[r²SCAN] K3Ca2HfO6 in C2/m, No. 12: heat of formation = -2.58 eV atom⁻¹
[r²SCAN] CaCu2Al3 in Cmcm, No. 63: heat of formation = -0.34 eV atom⁻¹
[r²SCAN+rVV10] Ga2SeS in P-3m1, No. 164: heat of formation = -0.71 eV atom⁻¹
[r²SCAN+U] Rb4Cu3HgF12 in Im-3m, No. 229: heat of formation = -2.32 eV atom⁻¹
[r²SCAN] Ti4MoNi in P4/mmm, No. 123: heat of formation = -0.12 eV atom⁻¹
[r²SCAN+U] Sr2CrO4 in P21/m, No. 11: heat of formation = -2.71 eV atom⁻¹
[r²SCAN] Nb6Mo3Fe in P21/m: heat of formation = -0.04 eV atom⁻¹
[r²SCAN+rVV10] AgAlBr2Cl2 in P1, No. 1: heat of formation = -1.22 eV atom⁻¹